First-principles data

| Formula | Case | Method | Remark | Shortest Mg–O bond length [Å] | Maximum bond distance r_max(Mg–O) [Å] | Interatomic distance of the Mg-O bond (substrate to adsorbate) [Å] |
|---|---|---|---|---|---|---|
| bare MgO (100) substrate | surface Mg atom (bonded to 5 O, and to O of the adsorbate; 0.1 Å above the adsorbate-free surface's top heavy atom; one of 2 alike) beside reacted acetylacetone (enol) (split into C5H7O2 (on Mg) and H (on O)), coverage 0.71 per nm² | r2SCAN+rVV10 | other products may be lower | 2.03 | 2.29 | 2.03 |